DFT results

## Pd3Li (Pm-3m), on the lattice of Pd3Sn
DFT-PBE results
minimum optical phonon frequency ω_min at the Γ point (imaginary modes negative): 108.2 cm-1

## B1 TiC, +1.5% biaxial strain in the (001) plane, other dimensions held
PET-OMat-S (machine-learned potential) results
minimum optical phonon frequency ω_min at the Γ point (imaginary modes negative): 422.2 cm-1

## ordered Sn0.125Ge0.125Si0.75 (R3m)
DFT-PBE results
minimum optical phonon frequency ω_min at the Γ point (imaginary modes negative): 87.50 cm-1

## SnSi2 (tin silicide) (I-4m2)
DFT (LDA) results
minimum optical phonon frequency ω_min at the Γ point (imaginary modes negative): 67.94 cm-1